First-principles data

At the r²SCAN+D3(BJ)-ATM level, a substitutional In impurity at the Ag site in B11 ZrAg (substitution level 1/16) (remark: doubtful: it includes the strain energy of another functional's geometry) shows a substitutional energy of -0.10 eV.

According to WC, a substitutional As impurity at the Si site in rhombohedral SiGe [R3̄m] (substitution level 1/14) (remark: doubtful: it includes the strain energy of another functional's geometry) has a substitutional energy of 0.56 eV.

At the MACE-MPA-0 (machine-learned potential) level, a substitutional Br impurity at the S site (next to 3 Mo) in hexagonal TaMoS₄ [P6̄m2] (substitution level 1/16) (remark: doubtful: it includes the strain energy of another functional's geometry) shows a substitutional energy of 1.12 eV.

According to PET-OMat-S (machine-learned potential), Pb substituting for Al (next to 4 Al, 5 Ta and 3 Ti) in TiTaAl2 [C2/m] (1 in 18) has a substitutional energy of 1.97 eV.

At the DFT (PBEsol) level, a substitutional Mg impurity at the Ga site (next to 3 P and 1 Sb) in trigonal Ga₂PSb [P3m1] (substitution level 1/18) shows a substitutional energy of -0.67 eV.

At the PET-MAD-S 1.6 (machine-learned potential) level, a substitutional Mo impurity at the Ta site in hexagonal TaNb₄N₅ [P6̄m2] (substitution level 1/4) shows a substitutional energy of 1.76 eV.

According to DFT (PBEsol), a substitutional F impurity at the C site in rhombohedral HfZrC₂ [R3̄m] (substitution level 1/14) has a substitutional energy of -3.01 eV.

According to DFT (LDA), a substitutional Ni impurity at the Cu site in tetragonal Sr₂CuO₄ [I4/mmm] (substitution level 1/5) has a substitutional energy of -1.03 eV.

According to DFT (PBEsol), a substitutional Sc impurity at the Zr site in rhombohedral Zr₂Rh₄AlPb [R3̄m] (substitution level 1/8) has a substitutional energy of -0.31 eV.

At the DFT (PBE) level, a substitutional Ag impurity at the Ti site in rhombohedral TiTa₂NbC₄ [R3m] (substitution level 1/4) shows a substitutional energy of 7.23 eV.

According to PET-OMat-S (machine-learned potential), a substitutional Zr impurity at the Ti site in orthorhombic HfTiC [Cmmm] (substitution level 1/8) has a substitutional energy of 0.30 eV.

At the SevenNet-0 (machine-learned potential) level, a substitutional Ga impurity at the Si site (site 2 of 3) in orthorhombic SiC [Imm2] (substitution level 1/15) shows a substitutional energy of 0.24 eV.

At the MACE-MPA-0 (machine-learned potential) level, a substitutional As impurity at the Se site in trigonal La₂O₂Se [P3̄m1] (substitution level 1/6) shows a substitutional energy of 2.32 eV.

According to DFT (PBEsol), Sb substituting for Si in Sn3SiGe4 [P-43m] (1 in 4) has a substitutional energy of 0.44 eV.

At the DFT (PBE) level, As substituting for S in CuGaSTe [I212121] (1 in 8) shows a substitutional energy of 1.00 eV.

At the MACE-MPA-0 (machine-learned potential) level, a substitutional Si impurity at the Al site in hexagonal In₂GaAlO₆ [P6̄m2] (substitution level 1/4) shows a substitutional energy of 1.29 eV.

At the revPBE level, a substitutional Ti impurity at the Na site in hexagonal NaCuAs [P6₃/mmc] (substitution level 1/8) (remark: doubtful: it includes the strain energy of another functional's geometry) shows a substitutional energy of -0.80 eV.

At the PBE+D3(BJ) level, a substitutional Br impurity at the S site in rhombohedral Sb₂STe₂ [R3m] (substitution level 1/7) (remark: doubtful) shows a substitutional energy of -0.18 eV.

At the MACE-MPA-0 (machine-learned potential) level, Mo substituting for W in WAl4 [I4/m] (1 in 5) shows a substitutional energy of -0.43 eV.

According to PBE+rVV10L, a substitutional Si impurity at the Al site (site 3 of 4) in trigonal Al₄TeSeS₂ [P3m1] (substitution level 1/16) (remark: doubtful: it includes the strain energy of another functional's geometry) has a substitutional energy of 1.94 eV.

According to DFT (r2SCAN), a substitutional Cu impurity at the Pd site in cubic PdSe₂ (substitution level 1/8) has a substitutional energy of 0.39 eV.

At the SevenNet-0 (machine-learned potential) level, a substitutional I impurity at the S site in a sheet of GeS (substitution level 1/16) shows a substitutional energy of 0.15 eV.

At the PET-MAD-S 1.6 (machine-learned potential) level, Bi substituting for Te in Pb3SSeTe [P3m1] (1 in 4) shows a substitutional energy of 1.50 eV.

According to DFT (PBEsol), a substitutional N impurity at the C site in rhombohedral ScTaC₂ [R3̄m] (substitution level 1/14) has a substitutional energy of -2.34 eV.